Simulation summary

zirconium aluminum carbide Zr3Al3C5 (space group P63/mmc); DFT-LDA; magnetic moment 0.00 μB per atom
hcp Zn (space group P63/mmc); r2SCAN meta-GGA; mean E_vac for a set of vacancies 0.30 eV